r²SCAN predicts that Na3Li8Ti19WB48 (P6/mmm) has an E_f of -0.86 eV per atom.
r²SCAN gives KSr₇Ir₄Ta₄O₂₄ (No. 146) an E_f of -2.61 eV per atom.
r²SCAN gives Ni₂₀InSn₂B₆ (No. 225) an E_f of -0.26 eV per atom.
r²SCAN gives Ba₃In₈Al₆Si₆O₃₅F₂ (No. 5) an E_f of -2.80 eV per atom.
r²SCAN+rVV10 predicts that HgCdTe₂ (No. 160) has an E_f of -0.34 eV per atom.
r²SCAN+rVV10 predicts that Sr₂Si₅N₈ (No. 62) has an E_f of -1.46 eV per atom.
r²SCAN predicts that ScTiN₂ (No. 129) has an E_f of -2.04 eV per atom.
r²SCAN+D4 gives GaMoTe₃ (No. 143) an E_f of -0.34 eV per atom.
r²SCAN predicts that Al₂₃VTe₁₂S₂₄ (No. 1) has an E_f of -1.02 eV per atom.
HSE gives ZnCoO₃ (No. 15) an E_f of -1.09 eV per atom.
r²SCAN gives olivine-type Mg₂SnS₄ an E_f of -1.16 eV per atom.
HSE gives In₁₉AlSb₄As₁₆ (No. 1) an E_f of -0.32 eV per atom.
r²SCAN+D4 gives TeSO₅ (No. 2) an E_f of -1.25 eV per atom.
r²SCAN+rVV10 gives NaY₂Te₄ (No. 166) an E_f of -1.39 eV per atom.
r²SCAN+rVV10 predicts that Hf₁₀Ta₂Be₄CdSi₈Te₄ (No. 12) has an E_f of -0.72 eV per atom.
r²SCAN gives YZr₅N₈ (No. 82) an E_f of -1.63 eV per atom.